Computed values

Crystal; Case; Theory; Remark; ΔE_rxn (electronic) [eV]; Reaction Gibbs energy at 200 °C with all gaseous species at partial pressures of 1 bar [eV]; Reaction Gibbs energy at 300 °C with all gaseous species at partial pressures of 1 bar [eV]; Reaction Gibbs energy at 400 °C with all gaseous species at partial pressures of 1 bar [eV]
reaction Co(iPr-amd)2(g) + 2/3 Si3H8(g) → CoSi2(s) + 4 CH3CCH(g) + 2 CH3CN(g) + 26/3 H2(g) + N2(g); iPr-amd: N,N'-diisopropylacetamidinate; optB88-vdW//rev-vdW-DF2; this method missed its lab check, putting depositions too far uphill; 10.74; -0.84; -2.83; -4.83
reaction 1/3 [CuI]3(g) + BH3(g) → Cu(s) + BH2I(g) + 1/2 H2(g); -; rev-vdW-DF2; this method missed its lab check, putting depositions too far uphill; -0.60; -0.66; -0.67; -0.68